Simulation summary

With r2SCAN, we obtain for HgCu2SbSe4 (I-42m) a formation energy of -0.2 eV/atom.

Calculations on CrVMoTaC2 (Pm, No. 6) (1 + 1 superlattice) with r2SCAN+rVV10 yield a formation energy of -0.3 eV/atom.

Calculations on Y2AuMg (Fm-3m) with MS-PBEl (remark: doubtful: it includes the strain energy of another functional's geometry) yield a formation energy of -0.5 eV/atom.

Calculations on Co2YGe (Cmcm, No. 63) with PBEsol yield a formation energy of -0.5 eV/atom.

Calculations on Ga4Se4TeS (Pmm2, No. 25) (2 + 2 superlattice) with r2SCAN yield a formation energy of -0.7 eV/atom.

With SOGGA11, we obtain for GaCo3Sc2Zr2 (P4mm, No. 99) (2 + 2 superlattice) a formation energy of -0.4 eV/atom.

Calculations on GaAlAg2S4 (P3m1, No. 156) (3 + 3 superlattice) with LDA (remark: doubtful: it includes the strain energy of another functional's geometry) yield a formation energy of -0.7 eV/atom.

With PET-OMat-S (machine-learned potential), we obtain for Cd3Mg3SeSTe4 (Cm, No. 8) (2 + 2 superlattice) a formation energy of -0.8 eV/atom.

With BEEF-vdW, we obtain for TiZrCo4Si4 (Pmmn, No. 59) (2 + 2 superlattice) a formation energy of -0.7 eV/atom.

With PBEsol+D3, we obtain for Cu2BaO2 (I4_1/amd, No. 141) (remark: doubtful: it includes the strain energy of another functional's geometry) a formation energy of -1.3 eV/atom.

Calculations on LaAlSe2 (Pm) with PET-OMAD-S (machine-learned potential) yield a formation energy of -1.4 eV/atom.

Calculations on Mg2Pd3Au3 (Pmm2) (1 + 1 superlattice) with LAK (remark: doubtful: it includes the strain energy of another functional's geometry) yield a formation energy of -0.4 eV/atom.

With HSE06, we obtain for AlHf2 (Cmcm, No. 63) a formation energy of -0.2 eV/atom.

Calculations on zinc carbodiimide (R-3m, No. 166) with PET-MAD-S 1.6 (machine-learned potential) yield a formation energy of -0.2 eV/atom.

With SG4, we obtain for SnCdCuAgSe4 (I-4, No. 82) (remark: doubtful: it includes the strain energy of another functional's geometry) a formation energy of -0.3 eV/atom.

With vdW-DF-cx, we obtain for In2Co (P4/mmm, No. 123) a formation energy of 0.1 eV/atom.